Computed values

With r2SCAN meta-GGA, we obtain for a neutral O vacancy in MgO (F-43m) (32-atom cell, O-rich) a defect formation enthalpy ΔH_f of 6.82 eV.
With DFT (PBE), we obtain for a neutral Pt-on-Sn antisite in Sn₃PtS₇Se (R3m) (relative to the pure elements, supercell of 24 atoms) (remark: doubtful: it includes the strain energy of another functional's geometry) a defect formation enthalpy ΔH_f of -0.20 eV.
With DFT (PBEsol), we obtain for a neutral Ge-on-Ti antisite in Ti2SiGe (P2/m) (under +1.5% of biaxial strain in the (001) plane (on the ordered crystal's own axes), 24-atom cell, from the pure elements) a defect formation enthalpy ΔH_f of 1.62 eV.
With r2SCAN meta-GGA, we obtain for a neutral Rh-on-Ru antisite in RuRhAl2 (P4/mmm) (32-atom cell, from the pure elements) (remark: doubtful: it includes the strain energy of another functional's geometry) a defect formation enthalpy ΔH_f of -1.10 eV.
With r2SCAN meta-GGA, we obtain for a neutral missing O atom in rutile hafnium dioxide (in the oxygen-rich limit, using a cell of 24 atoms) a defect formation enthalpy ΔH_f of 7.51 eV.
Calculations on a neutral Nb-on-W antisite (site 1 of 2) in TaNbW₂Se₈ (Pmm2) (relative to the pure elements, supercell of 24 atoms) with rSCAN (remark: doubtful: it includes the strain energy of another functional's geometry) yield a defect formation enthalpy ΔH_f of -1.04 eV.
With r2SCAN meta-GGA, we obtain for a neutral La interstitial in MgLa6In (Cm) (24-atom cell, from the pure elements) (remark: doubtful: it includes the strain energy of another functional's geometry) a defect formation enthalpy ΔH_f of 1.20 eV.
Calculations on a neutral missing Pt atom in CaPtO₃ (Cmcm) (relative to the pure elements, supercell of 30 atoms) with MACE-MPA-0 (machine-learned potential) yield a defect formation enthalpy ΔH_f of 3.18 eV.
With PET-OMAD-S (machine-learned potential), we obtain for a neutral Pd-on-Ti antisite in TiPdSi₂ (Pmn2₁) (relative to the pure elements, supercell of 32 atoms) a defect formation enthalpy ΔH_f of 1.18 eV.
With rev-vdW-DF2, we obtain for a neutral missing Si atom in MoMn₂Si (Fm3̄m) (relative to the pure elements, supercell of 32 atoms) (remark: doubtful: it includes the strain energy of another functional's geometry) a defect formation enthalpy ΔH_f of 4.18 eV.
Calculations on a neutral missing As atom (next to 1 Ga and 3 In) in InGaAsSb (P3m1) (relative to the pure elements, supercell of 32 atoms) with SCAN (remark: doubtful: it includes the strain energy of another functional's geometry) yield a defect formation enthalpy ΔH_f of 2.70 eV.
With SevenNet-l3i5 (machine-learned potential), we obtain for a neutral missing N atom (next to 1 Si) in Zr₃Si₃N₈ (R3) (relative to the pure elements, supercell of 28 atoms) a defect formation enthalpy ΔH_f of 3.32 eV.
With SevenNet-0 (machine-learned potential), we obtain for a neutral Mg-on-Sn antisite in Mg3Sn (Pm-3m) (32-atom cell, Sn-rich) a defect formation enthalpy ΔH_f of 0.76 eV.
With DFT-LDA, we obtain for the neutral F interstitial in InAlO₃ (R3c) (relative to the pure elements, supercell of 40 atoms) (remark: doubtful: it includes the strain energy of another functional's geometry) a defect formation enthalpy ΔH_f of 1.29 eV.
With DFT (PBE), we obtain for a neutral Ge-on-Si antisite in Mg₂GeSiO₆ (R3) (relative to the pure elements, supercell of 40 atoms) a defect formation enthalpy ΔH_f of 2.98 eV.
With DFT-LDA, we obtain for a neutral missing Sn atom (next to 4 Sn) in Ge₂Sn₃ (C2/m) (in the tin-rich limit, using a cell of 30 atoms) (remark: doubtful: it includes the strain energy of another functional's geometry) a defect formation enthalpy ΔH_f of 1.58 eV.
Calculations on a neutral As-on-P antisite (site 2 of 2) in In₂Ga₂P₃As (Pmm2) (relative to the pure elements, supercell of 32 atoms) with DFT (PBE) (remark: doubtful: it includes the strain energy of another functional's geometry) yield a defect formation enthalpy ΔH_f of 0.23 eV.
With r2SCAN meta-GGA, we obtain for a neutral missing Si atom in Ni₄SiGe₃ (Pm) (relative to the pure elements, supercell of 32 atoms) (remark: doubtful: it includes the strain energy of another functional's geometry) a defect formation enthalpy ΔH_f of 1.98 eV.
With DFT (PBEsol), we obtain for the neutral H interstitial in alpha-lithium metaaluminate (relative to the pure elements, supercell of 28 atoms) a defect formation enthalpy ΔH_f of 3.61 eV.
With DFT-LDA, we obtain for the neutral N interstitial in SrCu₂As₂ (I4/mmm) (relative to the pure elements, supercell of 25 atoms) (remark: doubtful: it includes the strain energy of another functional's geometry) a defect formation enthalpy ΔH_f of 1.65 eV.
With DFT (PBE), we obtain for a neutral Sn-on-Si antisite in SnGe3Si2N8 (Imm2) (28-atom cell, from the pure elements) a defect formation enthalpy ΔH_f of 4.10 eV.
With LDA+SOC, we obtain for a neutral Th self-interstitial in ThRh₃ (Pm3̄m) (in the thorium-rich limit, using a cell of 32 atoms) (remark: doubtful: it includes the strain energy of another functional's geometry) a defect formation enthalpy ΔH_f of -1.88 eV.
Calculations on a neutral missing Al atom (site 1 of 3) in GaAl₃N₄ (P3m1) (relative to the pure elements, supercell of 32 atoms) with DFT-LDA yield a defect formation enthalpy ΔH_f of 9.94 eV.
With PET-OMat-S (machine-learned potential), we obtain for a neutral missing Hf atom in Hf₂Ge (I4/mcm) (-2% biaxial (001) strain, 24-atom supercell, Ge-rich conditions) a defect formation enthalpy ΔH_f of 2.30 eV.
Calculations on the neutral H interstitial in CoPtSi₂ (Pmn2₁) (relative to the pure elements, supercell of 32 atoms) with DFT (PBEsol) yield a defect formation enthalpy ΔH_f of 0.47 eV.
Calculations on a neutral missing Ru atom in MoRu₃ (P6₃/mmc) (in the molybdenum-rich limit, using a cell of 24 atoms) with DFT-LDA yield a defect formation enthalpy ΔH_f of 2.86 eV.
Calculations on a neutral S interstitial in 1T-HfS2 (P-3m1) (under -1% of biaxial strain in the (0001) plane, 27-atom cell, Hf-rich) with r2SCAN meta-GGA (remark: doubtful: it includes the strain energy of another functional's geometry) yield a defect formation enthalpy ΔH_f of 5.13 eV.
With MACE-MPA-0 (machine-learned potential), we obtain for a neutral As interstitial in CuAu-ordered InAlAs2 (P-4m2) (32-atom cell, from the pure elements) a defect formation enthalpy ΔH_f of 2.15 eV.
With r2SCAN+rVV10, we obtain for a neutral missing Ni atom in Zr₃Ni₃Sb₄ (I4̄3d) (relative to the pure elements, supercell of 40 atoms) a defect formation enthalpy ΔH_f of 1.23 eV.
With PET-OMat-S (machine-learned potential), we obtain for a neutral missing S atom (next to 3 Ta) in FeTaS₄ (P6̄m2) (relative to the pure elements, supercell of 24 atoms) (remark: doubtful: it includes the strain energy of another functional's geometry) a defect formation enthalpy ΔH_f of 2.65 eV.
Calculations on a neutral Nb vacancy in Nb2CN (P-3m1) (36-atom cell, from the pure elements) with revPBE (remark: doubtful: it includes the strain energy of another functional's geometry) yield a defect formation enthalpy ΔH_f of 3.30 eV.
With DFT (PBEsol), we obtain for a neutral missing N atom (site 4 of 5) in In₆N₅P (P3m1) (relative to the pure elements, supercell of 36 atoms) a defect formation enthalpy ΔH_f of 1.61 eV.